DFT results

tetragonal InNb3 (P4/mmm, No. 123); rev-vdW-DF2; bulk modulus B0: 145 GPa
cubic Zn12Mn (Im-3, No. 204); SevenNet-l3i5 (machine-learned potential); bulk modulus B0: 68 GPa
hexagonal VNbLi2Se4 (P-6m2, No. 187); r2SCAN; bulk modulus B0: 71 GPa
trigonal Al6Se5S (P3m1, No. 156); r²SCAN+D3(BJ); bulk modulus B0: 32 GPa
trigonal SnLi2Br6 (P-31m, No. 162); rev-vdW-DF2; bulk modulus B0: 15 GPa
orthorhombic Zn6TiY5 (Immm, No. 71); MACE-MPA-0 (machine-learned potential); bulk modulus B0: 55 GPa
L12-ordered AgCu3; optB86b-vdW; bulk modulus B0: 135 GPa
Li4PtO4 (I4/m); HISS (remark: doubtful: it relaxed to a cell whose proportions differ from the given one's by over 8%); bulk modulus B0: 73 GPa
orthorhombic MgHg2O3 (Cmc21, No. 36); r2SCAN; bulk modulus B0: 104 GPa
tetragonal NbTiBa2O6 (P4/mmm, No. 123); MACE-MPA-0 (machine-learned potential); bulk modulus B0: 158 GPa
rhombohedral PbCoRhTi (R3m, No. 160); PET-OMat-S (machine-learned potential); bulk modulus B0: 145 GPa
tetragonal ZnCo2W (P4/mmm, No. 123); SevenNet-l3i5 (machine-learned potential) (remark: doubtful: it relaxed to a cell whose proportions differ from the given one's by over 8%); bulk modulus B0: 282 GPa
BaPd2 (P6/mmm); r2SCAN; bulk modulus B0: 61 GPa
tetragonal RuV5Si2 (P-4m2, No. 115); PET-OMat-S (machine-learned potential); bulk modulus B0: 202 GPa
tetragonal AuPt4CrP (P4/mmm, No. 123), in the unit cell of CrPt4CoP; PBEsol; bulk modulus B0: 326 GPa
La2ScInN (P4/mmm); r2SCAN; bulk modulus B0: 77 GPa
monoclinic NbGdS4 (C2/c, No. 15); SevenNet-l3i5 (machine-learned potential); bulk modulus B0: 66 GPa
Co3In2 (P-3m1); PET-OMat-S (machine-learned potential); bulk modulus B0: 102 GPa
Ba2PtCu (P21/m); PBEsol; bulk modulus B0: 31 GPa
Nb6WPd (I4/mmm); r2SCAN; bulk modulus B0: 199 GPa
tetragonal RhFe4Mn5 (P4/mmm, No. 123); PET-OMat-S (machine-learned potential); bulk modulus B0: 206 GPa
TiAgZn2 (Fm-3m); MACE-MPA-0 (machine-learned potential); bulk modulus B0: 99 GPa
trigonal PbCa2I6 (P-31m, No. 162); HSE06+D3; bulk modulus B0: 10 GPa
rhombohedral H4MnBi3NS6 (R3, No. 146); PBEsol; bulk modulus B0: 28 GPa
tetragonal AlGa2InP4 (I-4, No. 82); PBEsol; bulk modulus B0: 80 GPa
trigonal Zn2TlNaP2 (P-3m1, No. 164); PET-OMat-S (machine-learned potential); bulk modulus B0: 39 GPa
orthorhombic RuSb4 (C2221, No. 20); SevenNet-l3i5 (machine-learned potential); bulk modulus B0: 80 GPa
tetragonal Ga2AuRh2MnTi2 (P-4m2, No. 115), in the unit cell of Ti2MnRh2CuGa2; PET-OMat-S (machine-learned potential); bulk modulus B0: 225 GPa
tetragonal ordered Sr0.2Ca0.8Ag (P4/mmm, No. 123); r2SCAN; bulk modulus B0: 38 GPa
monoclinic IrCs4S4 (C2/m, No. 12); PBEsol (remark: not the ground state); bulk modulus B0: 17 GPa
monoclinic GdKSeS (P2/m, No. 10); PBEsol; bulk modulus B0: 41 GPa
Y2ScZn6Al6 (Fmmm); r2SCAN; bulk modulus B0: 90 GPa